Simulation summary

1. elpasolite Cl6Cs2LaNa (Fm-3m): r2SCAN+rVV10 lowest zone-centre optical mode frequency -31 1/cm, highest zone-centre phonon wavenumber with the longitudinal-optical (LO) correction 295 1/cm
2. Sr2ZnAs2 (Pmmn): r2SCAN+rVV10 lowest zone-centre optical mode frequency 63 1/cm, highest zone-centre phonon wavenumber with the longitudinal-optical (LO) correction 257 1/cm
3. RbCl5 (rubidium chloride) (Cm): r2SCAN+rVV10 lowest zone-centre optical mode frequency 19 1/cm, highest zone-centre phonon wavenumber with the longitudinal-optical (LO) correction 469 1/cm
4. Rb2WS4 (rubidium tungsten sulfide) (Pnma): r2SCAN+rVV10 lowest zone-centre optical mode frequency 25 1/cm, highest zone-centre phonon wavenumber with the longitudinal-optical (LO) correction 499 1/cm
5. Tl2SnCl6 (thallium tin chloride) (Fm-3m): r2SCAN+rVV10 lowest zone-centre optical mode frequency 17 1/cm, highest zone-centre phonon wavenumber with the longitudinal-optical (LO) correction 332 1/cm, reciprocal effective permittivity for polarons (1/ε∞ − 1/ε0) 0.212
6. RbBiCl2F2 (P21/m): r2SCAN+rVV10 lowest zone-centre optical mode frequency 26 1/cm, highest zone-centre phonon wavenumber with the longitudinal-optical (LO) correction 505 1/cm
7. F2K3NaO6P2 (P-3m1): r2SCAN+rVV10 lowest zone-centre optical mode frequency 64 1/cm, highest zone-centre phonon wavenumber with the longitudinal-optical (LO) correction 1227 1/cm
8. TlAuCl4 (thallium gold chloride) (C2/c): r2SCAN+rVV10 lowest zone-centre optical mode frequency 19 1/cm, highest zone-centre phonon wavenumber with the longitudinal-optical (LO) correction 357 1/cm
9. Ag2BaGeS4 (I222): r2SCAN+rVV10 lowest zone-centre optical mode frequency 43 1/cm, highest zone-centre phonon wavenumber with the longitudinal-optical (LO) correction 410 1/cm, average polar-mode frequency ⟨ω⟩ 103 1/cm
10. 6H-I2Pb: r2SCAN+rVV10 lowest zone-centre optical mode frequency 13 1/cm, highest zone-centre phonon wavenumber with the longitudinal-optical (LO) correction 127 1/cm, smallest principal static dielectric constant 5.64
11. Bi2OS2 (P4/nmm): r2SCAN+D4 lowest zone-centre optical mode frequency 24 1/cm, highest zone-centre phonon wavenumber with the longitudinal-optical (LO) correction 513 1/cm
12. ZnTe (zinc telluride) (P6_422): r2SCAN+rVV10 lowest zone-centre optical mode frequency 51 1/cm, highest zone-centre phonon wavenumber with the longitudinal-optical (LO) correction 206 1/cm, average polar-mode frequency ⟨ω⟩ 114 1/cm
13. CsCuTe (cesium copper telluride) (P6_3/mmc): r2SCAN+rVV10 lowest zone-centre optical mode frequency 41 1/cm, highest zone-centre phonon wavenumber with the longitudinal-optical (LO) correction 185 1/cm
14. NaSbTe2 (R-3m): r2SCAN+rVV10 lowest zone-centre optical mode frequency 64 1/cm, highest zone-centre phonon wavenumber with the longitudinal-optical (LO) correction 183 1/cm
15. Br2IRb (C2/m): r2SCAN+rVV10 lowest zone-centre optical mode frequency 51 1/cm, highest zone-centre phonon wavenumber with the longitudinal-optical (LO) correction 204 1/cm
16. CsAgHfS3 (Cmcm): r2SCAN+rVV10 lowest zone-centre optical mode frequency -61 1/cm, highest zone-centre phonon wavenumber with the longitudinal-optical (LO) correction 327 1/cm
17. FHHgO (Pmn2_1): r2SCAN+rVV10 lowest zone-centre optical mode frequency 31 1/cm, highest zone-centre phonon wavenumber with the longitudinal-optical (LO) correction 3407 1/cm, average polar-mode frequency ⟨ω⟩ 115 1/cm
18. Li2BaAu intermetallic (P-3m1): r²SCAN lowest zone-centre optical mode frequency 15 1/cm, highest Γ-point phonon frequency without LO–TO splitting 376 1/cm, in-phase vibration frequency of Ba and its periodic replicas 50 1/cm
19. SnBr2 (tin bromide) (Pnma): r2SCAN+rVV10 lowest zone-centre optical mode frequency 17 1/cm, highest zone-centre phonon wavenumber with the longitudinal-optical (LO) correction 184 1/cm, average polar-mode frequency ⟨ω⟩ 44 1/cm
20. BGaHgSe4 (Pc): r2SCAN+rVV10 lowest zone-centre optical mode frequency 39 1/cm, highest zone-centre phonon wavenumber with the longitudinal-optical (LO) correction 601 1/cm
21. Na3ScF6 (sodium scandium fluoride) (Fm-3m): r2SCAN+rVV10 lowest zone-centre optical mode frequency -142 1/cm, highest zone-centre phonon wavenumber with the longitudinal-optical (LO) correction 633 1/cm
22. Na2PtTe2 (sodium platinum telluride) (Immm): r2SCAN+rVV10 lowest zone-centre optical mode frequency 21 1/cm, highest zone-centre phonon wavenumber with the longitudinal-optical (LO) correction 217 1/cm
23. LiScMg2Si2 (lithium scandium magnesium silicide) (P-4m2): r2SCAN+rVV10 lowest zone-centre optical mode frequency 151 1/cm, highest zone-centre phonon wavenumber with the longitudinal-optical (LO) correction 379 1/cm
24. InAl2As3 (indium aluminum arsenide) (Imm2): r2SCAN+rVV10 lowest zone-centre optical mode frequency 70 1/cm, highest zone-centre phonon wavenumber with the longitudinal-optical (LO) correction 384 1/cm
25. BF4Li (I-4): r2SCAN+rVV10 lowest zone-centre optical mode frequency 72 1/cm, highest zone-centre phonon wavenumber with the longitudinal-optical (LO) correction 1156 1/cm, average polar-mode frequency ⟨ω⟩ 178 1/cm
26. NaBeF3 (sodium beryllium fluoride) (P2_1/c): r2SCAN+rVV10 lowest zone-centre optical mode frequency 35 1/cm, highest zone-centre phonon wavenumber with the longitudinal-optical (LO) correction 1086 1/cm
27. O2Te (Pnma): r2SCAN+rVV10 lowest zone-centre optical mode frequency 11 1/cm, highest zone-centre phonon wavenumber with the longitudinal-optical (LO) correction 807 1/cm
28. K2Li2Be3F10 (potassium lithium beryllium fluoride) (P2_12_12): r2SCAN+rVV10 lowest zone-centre optical mode frequency 51 1/cm, highest zone-centre phonon wavenumber with the longitudinal-optical (LO) correction 982 1/cm
29. ferruccite (NaBF4) (Cmcm): r2SCAN+rVV10 lowest zone-centre optical mode frequency 39 1/cm, highest zone-centre phonon wavenumber with the longitudinal-optical (LO) correction 1187 1/cm
30. LiF2 (lithium fluoride) (C2/m): r2SCAN+rVV10 lowest zone-centre optical mode frequency 63 1/cm, highest zone-centre phonon wavenumber with the longitudinal-optical (LO) correction 819 1/cm
31. BaYCuTe3 (barium yttrium copper telluride) (Cmcm): r2SCAN+rVV10 lowest zone-centre optical mode frequency 37 1/cm, highest zone-centre phonon wavenumber with the longitudinal-optical (LO) correction 200 1/cm
32. Ga2S6SiSr (P1): r2SCAN+rVV10 lowest zone-centre optical mode frequency 50 1/cm, highest zone-centre phonon wavenumber with the longitudinal-optical (LO) correction 566 1/cm, average polar-mode frequency ⟨ω⟩ 69 1/cm